First-principles data

anatase TiO2 (001) (bulk I41/amd, free-standing slab, 10 cation layers), uncovered surfaces by r²SCAN on r²SCAN+rVV10 geometries (remark: not checked against measurements; these methods wrongly put other TiO2 phases below rutile) -> ΔE vs. bulk rutile (P42/mnm) 166.8 meV per cation, bulk energy of the corresponding polymorph with respect to rutile (P42/mnm) -42.5 meV per cation